Q: What does r²SCAN+rVV10 give for Sr2Mg4Bi3Sb (strontium magnesium bismuth antimonide) (space group Amm2, orthorhombic) (remark: doubtful: it includes the strain energy of another functional's geometry)?
A: The energy of mixing from SrMg2Bi2 and SrMg2Sb2 in the I4/mmm structure is 0.751 meV/atom.